Computed values

Within PET-OMAD-S (machine-learned potential), HfSiC2 (space group P63mc) (+1% biaxial strain in the (0001) plane) is found to have a cell volume per atom of 13 Å³/atom.

Within PET-MAD-S 1.6 (machine-learned potential), CdZnO2 (space group R3m) is found to have a cell volume per atom of 14 Å³/atom.

Within PBEsol, Zn2CdO3 (space group Cmc21) (+2% biaxial strain in the (001) plane) is found to have a calculated bandgap energy of 0.2 eV.

In$_{2}$GaAsSb$_{2}$ (space group #156) ([1$\bar{1}$00] axis strained uniaxially by +1%) was studied in PET-OMat-S (machine-learned potential), where its total energy per atom referenced to zero strain equals 0.587 meV atom⁻¹ and its uniaxial stress σ (positive in tension) equals 0.579 GPa.

Zr$_{6}$CoAlSb (space group #190) was studied in MACE-MPA-0 (machine-learned potential) (remark: doubtful: it relaxed to a cell whose proportions differ from the given one's by over 8%), where its bulk modulus equals 108 GPa.

Ta$_{3}$Nb$_{2}$VN$_{6}$ (space group #174) ([0001] axis strained uniaxially by -1%) was studied in PBE, where its cell volume per atom equals 11 Å³/atom.

Within PBE+D3(BJ), NbSeTe (space group P3m1) (+1.5% biaxial strain in the (0001) plane) is found to have a calculated bandgap energy of 0.0 eV.

Ga$_{2}$NP (space group #156) (biaxial ε$_{∥}$ = -3%, (0001) plane) was studied in PBE+D3, where its density of states N(E) averaged over approximately E$_{F}$ ± 0.2 eV equals 0.095 states/eV per atom.

B20 manganese silicide was studied in r²SCAN, where its density of states N(E) averaged over approximately E$_{F}$ ± 0.2 eV equals 0.447 states/eV per atom, its near-E$_{F}$ spin polarization equals 7.63 % and its max. atomic spin moment m$_{s}$ equals 2.037 μB. Experiment gives MnSi (P213) an ordered moment of 0.4 μB (B20, for Mn, approximate, low-temperature helical phase).

Within PBE, wolframite nickel tungsten oxide (biaxial ε$_{∥}$ = -3%, (100) plane) is found to have a total magnetic moment per atom of 0.3 μ_B/atom.

Ba$_{4}$AuCrO$_{6}$ (space group #63) was studied in PBE+U, where its max. atomic spin moment m$_{s}$ equals 2.880 μB.

Within PBE, AlSc$_{2}$N$_{3}$ (space group #12) (C2/m-ordered, unlike-pair fraction 50%) is found to have a calculated bandgap energy of 0.5 eV.

Within PBEsol, In$_{3}$AsSb$_{2}$ (space group #156) (biaxial ε$_{∥}$ = +1%, (0001) plane) is found to have a cell volume per atom of 33 Å³/atom.

DyHf$_{2}$Zr (space group #25) was studied in PET-OMat-S (machine-learned potential), where its Voigt–Reuss–Hill shear modulus equals 52.68 GPa, its VRH-averaged elastic modulus E equals 129.3 GPa, its polycrystalline Poisson's ratio ν (Hill average) equals 0.228, its v$_{L}$ (polycrystal) equals 3.790 km/s, its S-wave velocity of the polycrystalline material equals 2.251 km/s and its Θ$_{D}$ (elastic) equals 255.9 K.

Ge5Si (space group P3m1) (-2% biaxial strain in the (0001) plane) was studied in PBEsol, where its cell volume per atom equals 22 Å³/atom.

Within PBE, thortveitite (Sc2Si2O7) (space group C2/m) (+1% biaxial strain in the (001) plane) is found to have a longest center-to-vertex distance in the Si coordination polyhedron of 1.649 Å and a (001) out-of-plane strain of -0.979 %.

Within r2SCAN+rVV10, Ge$_{2}$SbInTe$_{5}$ (space group #156) (biaxial ε$_{∥}$ = +1.2%, (0001) plane) is found to have a calculated bandgap energy of 0.0 eV.

Within PET-OMat-S (machine-learned potential), copper antimony ditelluride (space group #156) is found to have a heat of formation of 0.1 eV per atom.

Within PET-MAD-S 1.6 (machine-learned potential), NaRb$_{3}$H$_{4}$ (space group #47) (Pmmm-type ordering) is found to have a cell volume per atom of 24 Å³/atom.

Within PBEsol, Mg$_{3}$Se$_{2}$Te (space group #164) is found to have a bulk modulus of 59 GPa.

Within PBE, ScGeSbTe$_{4}$ (space group #119) ((001) in-plane biaxial strain of +1.5%, no out-of-plane cell relaxation) is found to have a mean nearest-neighbour (NN) spacing of 2.980 Å, a minimum first-shell distance around Sc of 2.899 Å and a longest center-to-vertex distance in the Sc coordination polyhedron of 3.062 Å.

An atomically thin sheet of cobaltous chloride (in-plane strain: +3.6%, biaxial) was studied in PBE, where its ionization potential equals 6.5 eV.

In$_{3}$SbPAs (space group #156) was studied in PBE, where its cell volume per atom equals 31 Å³/atom.

Within PBE, rock-salt HfN (space group Fm-3m) (remark: without LO-TO splitting) is found to have a highest optical phonon frequency at Γ of 480 cm⁻¹.